{"formula": "PbCPH6Br3", "sg": "Pm", "xc": "r²SCAN+rVV10", "enthalpy of formation [eV/atom]": -0.45}
{"formula": "Sc4Mo2Ga3C3", "sg": "C2/c", "xc": "DFT (r2SCAN)", "enthalpy of formation [eV/atom]": -0.64}
{"formula": "CuIn5S8", "sg": "P-42m, tetragonal", "xc": "DFT (r2SCAN)", "enthalpy of formation [eV/atom]": -0.70}
{"formula": "Ti2Ag3", "sg": "P4/nmm, tetragonal", "xc": "DFT (r2SCAN)", "enthalpy of formation [eV/atom]": 0.02}
{"formula": "YMgCu", "sg": "C2/m, monoclinic", "xc": "DFT (r2SCAN)", "enthalpy of formation [eV/atom]": -0.19}
{"formula": "SrMg2PtIn", "sg": "I4mm", "xc": "DFT (r2SCAN)", "enthalpy of formation [eV/atom]": -0.59}
{"formula": "Na2RaCl4", "sg": "Cmcm", "xc": "r²SCAN+rVV10", "enthalpy of formation [eV/atom]": -2.45}
{"formula": "LaPtAg2", "sg": "Cmcm, orthorhombic", "xc": "DFT (r2SCAN)", "enthalpy of formation [eV/atom]": -0.56}
{"formula": "ScAg5Zn2", "sg": "Amm2", "xc": "DFT (r2SCAN)", "enthalpy of formation [eV/atom]": -0.04}
{"formula": "Cs2LiPuCl6", "sg": "Fm-3m", "xc": "r²SCAN+U", "enthalpy of formation [eV/atom]": -2.36}
{"formula": "Sc2Mo4Cu3C3", "sg": "C2/c", "xc": "DFT (r2SCAN)", "enthalpy of formation [eV/atom]": -0.23}
{"formula": "Ba3InGaGe2", "sg": "Imm2, orthorhombic", "xc": "DFT (r2SCAN)", "enthalpy of formation [eV/atom]": -0.66}
{"formula": "Rb3CaNi2F9", "sg": "P-3m1, trigonal", "xc": "r²SCAN+U", "enthalpy of formation [eV/atom]": -3.02}
{"formula": "PdCr2Se4", "sg": "Fd-3m, cubic", "xc": "DFT (r2SCAN)", "enthalpy of formation [eV/atom]": -0.64}
{"formula": "K3Bi2TiTe6", "sg": "C2/m, monoclinic", "xc": "r²SCAN+rVV10", "enthalpy of formation [eV/atom]": -0.82}
{"formula": "In9Ga2Bi", "sg": "P4/mmm, tetragonal", "xc": "DFT (r2SCAN)", "enthalpy of formation [eV/atom]": 0.06}